Calculated properties

| Compound | Space group | Case | Theory | ⁶⁹Ga quadrupolar coupling constant C_Q [MHz] | Spin-up minus spin-down electron count in the atom's Voronoi cell [electrons] |
|---|---|---|---|---|---|
| wurtzite GaN | P63mc | defect pair of a lithium dopant on a gallium site and a germanium dopant on a gallium site, charge +1, spin 1, about C1 symmetry, nucleus: Ga with 4 N at 1.92 to 1.96 Å, 1.94 Å from the atom with the most spin | r2SCAN on HSE06 geometries | -12.7 | -0.006 |